Within r2SCAN, CsRb2Al3F12 [R-3m] is found to have a mean Bader basin volume (Cs) of 29.9 Å³, a mean Bader basin volume (Rb) of 29.0 Å³, a mean Bader basin volume (Al) of 3.1 Å³ and a mean Bader basin volume (F) of 14.6 Å³. Within r2SCAN, Na2Hf(BO3)2 [R-3] is found to have a mean Bader basin volume (Na) of 8.4 Å³, a mean Bader basin volume (Hf) of 9.9 Å³, a mean Bader basin volume (B) of 1.6 Å³ and a mean Bader basin volume (O) of 15.4 Å³.